DFT results

alpha-quartz SiO2, N incorporated on the O sublattice neighboring a H interstitial (N_O–H_i), charge -1, spin 1/2, about C1 symmetry, nucleus: O with 2 Si at 1.60 to 1.68 Å, 2.73 Å from the atom with the most spin by HSE06 hybrid DFT (remark: this charge is never the stable one) → principal component of A(¹⁷O) with the smallest absolute value -111 MHz, principal component of A(¹⁷O) with the second-largest magnitude -112 MHz, ¹⁷O A-tensor eigenvalue of largest magnitude -149 MHz, core contribution to the ¹⁷O Fermi contact term 7.93 MHz
monoclinic ZrO2, Sb incorporated on the Zr sublattice (Sb_Zr), charge 0, spin 1/2, about C1 symmetry, nucleus: O with 1 Sb at 2.01 Å and 2 Zr at 2.07 to 2.17 Å, 2.01 Å from the atom with the most spin by HSE06 hybrid DFT (remark: this charge is never the stable one) → principal component of A(¹⁷O) with the smallest absolute value -33.6 MHz, principal component of A(¹⁷O) with the second-largest magnitude -33.7 MHz, ¹⁷O A-tensor eigenvalue of largest magnitude -71.2 MHz, core contribution to the ¹⁷O Fermi contact term 9.80 MHz
monoclinic HfO2 in P21/c, N incorporated on the O sublattice neighboring N incorporated on the O sublattice (N_O–N_O), charge +3, spin 1/2, on the O site with 3 Hf at a mean 2.08 Å and the O site with 3 Hf at a mean 2.08 Å, about C1 symmetry, nucleus: O with 4 Hf at 2.03 to 2.32 Å, 3.59 Å from the atom with the most spin by HSE06 hybrid DFT → principal component of A(¹⁷O) with the smallest absolute value -1.48 MHz, principal component of A(¹⁷O) with the second-largest magnitude -1.74 MHz, ¹⁷O A-tensor eigenvalue of largest magnitude -6.47 MHz, core contribution to the ¹⁷O Fermi contact term 1.23 MHz
MgO in Fm-3m, C on O's site, charge +3, spin 1/2, about Cs symmetry, nucleus: O with 6 Mg at 1.90 to 2.20 Å, 3.09 Å from the atom with the most spin, mean of 2 alike by HSE06 hybrid DFT (remark: this charge is never the stable one) → principal component of A(¹⁷O) with the smallest absolute value -0.90 MHz, principal component of A(¹⁷O) with the second-largest magnitude -1.03 MHz, ¹⁷O A-tensor eigenvalue of largest magnitude -5.33 MHz, core contribution to the ¹⁷O Fermi contact term 0.94 MHz